Computed values

Compound & Space group & System & Method & Remark & Surface energy [J/m²] & observed \\
\hline
YAl$_3$C$_3$ (0001) surface & P6$_3$/mmc, hexagonal & - & r²SCAN & may be polar & 1.95 & - \\
ordered NiGe$_{0.5}$Si$_{0.5}$ (011) surface & Pmn2$_1$, orthorhombic & spin-paired calculation & LDA & - & 1.92 & - \\
LiCu3S2 & Pn-3m & (221) surface & r²SCAN & - & 0.31 & - \\
TiVO$_3$ (11$\bar{2}$3) surface & R3c, rhombohedral & - & r2SCAN+U & - & 1.57 & - \\
Mg$_6$Cd$_4$Ti$_8$O$_9$ (0001) surface & P$\bar{3}$m1, trigonal & - & r²SCAN & - & 0.41 & - \\
Li$_4$Ta$_3$NbO$_{12}$ (10$\bar{1}$4) surface & R3, rhombohedral & - & r²SCAN & - & 1.02 & - \\
K2Li2Zn3S5 & I-4 & (103) surface & r²SCAN & - & 0.42 & - \\
TlCaPb$_2$SnV$_3$O$_{12}$ (001) surface & P$\bar{1}$, triclinic & - & r²SCAN & - & 0.26 & - \\
TaNi$_{12}$CuZn$_2$ (110) surface & I4/mmm, tetragonal & - & r²SCAN & - & 2.32 & - \\
Ta6Ni16Ga4Ge3 & I4/mmm & (101) surface, no spin & r²SCAN & - & 2.21 & - \\
Na$_3$Ge$_3$SbSi$_2$O$_{14}$ (11$\bar{2}$1) surface & P321, trigonal & - & r²SCAN & may be polar & 1.29 & - \\
Ba$_7$V$_4$O$_{17}$ (11$\bar{2}$0) surface & R$\bar{3}$m, rhombohedral & - & r²SCAN & - & 0.50 & - \\
YOCl & Pmmn & (001) surface & r²SCAN & - & 0.03 & - \\
Hf3CoIrCuInSb2 & Pm & (21-1) surface & r²SCAN & - & 0.96 & - \\
Ta$_3$W$_5$Mo$_4$ (100) surface & C2/m, monoclinic & - & GGA-PBEsol & - & 3.63 & - \\
KTa(PO$_4$)$_2$ (11$\bar{2}$) surface & C2/m, monoclinic & - & r²SCAN & - & 0.46 & - \\
Zr$_{15}$Ag$_2$Hg$_2$Sb (11$\bar{2}$6) surface & R$\bar{3}$c, rhombohedral & - & r2SCAN+rVV10 & - & 2.01 & - \\
Au$_2$Al$_3$O$_6$ (11$\bar{2}$1) surface & P$\bar{6}$2m, hexagonal & - & r²SCAN & - & 1.10 & - \\
ThPdIn (10$\bar{1}$0) surface & P$\bar{6}$2m, hexagonal & - & r²SCAN & - & 1.36 & - \\
BaLu$_2$O$_4$ (001) surface & Pnma, orthorhombic & - & r²SCAN & - & 1.00 & - \\
Y$_3$Pt$_4$Al$_7$ (112) surface & C2/m, monoclinic & - & r²SCAN & - & 1.37 & - \\
HgZnBeTe$_3$ (010) surface & Pmn2$_1$, orthorhombic & - & r2SCAN+rVV10 & - & 0.30 & - \\
Zr$_5$CN$_4$ (31$\bar{2}$) surface & C2/m, monoclinic & - & r²SCAN & - & 1.63 & - \\
Ti2TaO6 & C2/m & (130) surface & r2SCAN+U & - & 1.16 & - \\
NaBeP (0001) surface & P6$_3$/mmc, hexagonal & - & r2SCAN+rVV10 & may be polar & 1.27 & - \\
HfZrSiN$_4$ (001) surface & Imma, orthorhombic & - & r²SCAN & - & 1.41 & - \\
TiMoAl2 & I4/mmm & (112) surface & r²SCAN & - & 1.72 & - \\
ZrGa$_2$ (11$\bar{2}$1) surface & P6$_3$/mmc, hexagonal & - & r²SCAN & - & 1.42 & - \\
AlTa$_3$N$_4$ (10$\bar{1}$0) surface & P6$_3$/mmc, hexagonal & - & GGA-PBEsol & - & 2.74 & - \\
Cs2SnTe3 & C2/m & (20-1) surface & r²SCAN & - & 0.13 & - \\
Cu2TiO3 & P4/mmm & (101) surface & r²SCAN & - & 0.55 & - \\
aluminum(III) oxide (Al$_2$O$_3$) & P$\bar{1}$, triclinic & (011)-oriented surface & r²SCAN & - & 1.45 & Al2O3 (phase not stated): mean surface energy = 0.905 J/m² (polycrystal) \\